{"formula": "Os2O5", "sg": "#12", "xc": "DFT (PBEsol)", "bulk modulus B0 [GPa]": 142}
{"formula": "ZrPd2O6", "sg": "#162", "case": "-1% uniaxial strain along [1-100]", "xc": "PBEsol+DMFT", "computed energy gap [eV]": 2.29}